Calculated properties

Calculations on NiCuAl (space group Cmcm) with r²SCAN (remark: without LO-TO splitting) yield a top optical phonon of 347 cm-1. Calculations on ordered In<sub>0.5</sub>Ga<sub>0.5</sub>As<sub>0.25</sub>Sb<sub>0.75</sub> (space group Pmm2) with PBEsol yield a shear modulus (Hill average) of 25.59 GPa, a Young's modulus (Hill average) of 65.49 GPa, a Poisson's ratio (Hill average) of 0.280, a Vickers hardness (empirical estimate) of 3.864 GPa, a longitudinal speed of sound in a polycrystal of 3.859 km/s and a transverse speed of sound in a polycrystal of 2.135 km/s. With PBEsol, we obtain for CaZn<sub>4</sub>S<sub>4</sub>Se (space group R3m) a theoretical band gap of 1.42 eV. Calculations on Cs4Au2SbAs (space group Amm2) with r²SCAN yield a theoretical smallest direct gap of 1.387 eV.